{"formula": "Cs₂KTa(O₂)₄", "sg": "I4̄2m, No. 121", "xc": "DD-r2SCANH with spin-orbit coupling", "excess of the least direct gap over the band gap by DD-r2SCANH [eV]": 0.10}
{"formula": "Cu₂HgSnTe₂Se₂", "sg": "C2, No. 5", "xc": "r2SCAN+rVV10", "remark": "without scattering by electrons", "lattice thermal conductivity along a at 300 K by the Boltzmann equation in r2SCAN [W/(m K)]": 1.63, "lattice thermal conductivity along b at 300 K by the Boltzmann equation in r2SCAN [W/(m K)]": 2.07, "lattice thermal conductivity along c at 300 K by the Boltzmann equation in r2SCAN [W/(m K)]": 1.97, "mean lattice thermal conductivity with one isotope of each element at 300 K by the Boltzmann equation in r2SCAN [W/(m K)]": 1.84, "lattice thermal conductivity in its best direction at 300 K by the Boltzmann equation in r2SCAN [W/(m K)]": 2.07}
{"formula": "DyIr2Si2", "sg": "P4/nmm", "case": "wavelength: 633, thickness: 10", "xc": "r2SCAN, from the optical spectrum", "plasma energy of the free electrons [eV]": 4.17}
{"formula": "Zr2CS MAX phase", "sg": "P63/mmc", "case": "(0001) surface", "xc": "DFT (r2SCAN)", "surface energy [J/m2]": 1.69}
{"formula": "ordered Hg₀.₂₅Cd₀.₇₅Te", "sg": "I4̄2m, No. 121", "case": "(1 0 2) slab", "xc": "r2SCAN+rVV10", "ionization energy [eV]": 5.39}
{"formula": "Hf₄SnC₃", "sg": "P6₃/mmc, No. 194", "xc": "DFT (r2SCAN)", "net magnetic moment [μB/atom]": 0.00}
{"formula": "Ga₄SnO₇", "sg": "Pmn2₁, No. 31", "xc": "DFT (r2SCAN)", "bulk modulus [GPa]": 43}
{"formula": "YFe₃", "sg": "R3̄m, No. 166", "xc": "phonons alone in PBEsol, with the spins held in order, at 300 K", "remark": "relaxed again to a volume 10% smaller than its try's", "phonon-limited mean free path of electrons at 300 K [nm]": 3.2, "phonon-limited resistivity at 300 K [μΩ cm]": 51.57}
{"formula": "AgCu2PS4", "sg": "I-42m", "case": "(001) surface", "xc": "DFT (r2SCAN)", "remark": "may be polar", "surface energy [J/m2]": 0.84}
{"formula": "GaVO₄", "sg": "I4̄, No. 82", "xc": "HSE06 with independent particles, at long wavelengths", "long-wave birefringence by independent particles on HSE06's bands": 0.004, "long-wave refractive index by independent particles on HSE06's bands": 1.64}
{"formula": "SrAg₂GeSe₄", "sg": "I222, No. 23", "xc": "hybrid DFT (HSE06)", "volume [Å³/atom]": 26.0}
{"formula": "TmNiSi₂", "sg": "Cmcm, No. 63", "xc": "DFT (r2SCAN)", "highest vibration at Γ, without the longitudinal shift [cm⁻¹]": 441, "lowest optical vibration [cm⁻¹]": 93, "root-mean-square frequency of the vibrations [cm⁻¹]": 250.3}